OsAl (space group Pm-3m, #221), vacancy-mediated W diffusion, initial configuration W on Os site plus V(Os), ground-state pair has W shifted to the Al site by RPBE on r2SCAN geometries (remark: not checked against measurements; an upper bound; activation energies built on it missed their lab check) → migration barrier in all three dimensions 3.26 eV, E_saddle,max (solute hops) − E_min (solute–vacancy pair) 2.30 eV